BEEF-vdW predicts that stannite-type Cu2CdSnTe4 (uniaxial [001] strain of +1.6%) has an energy relative to the unstrained cell of 0.728 meV/atom and a uniaxial stress, positive in tension of 0.485 GPa.